Calculated properties

ZnZrMgSc (F-43m) was studied in DFT (r2SCAN), where its wavelength of the dip in R(λ) equals 560 nm and its R$_{min}$ at the reflectivity dip equals 48 %.

Ti$_5$Mn$_3$O$_{16}$ (Cm) was studied in r²SCAN+U, where its energy above the convex hull equals 97 meV atom⁻¹ and its ρ equals 4.20 g/cm³.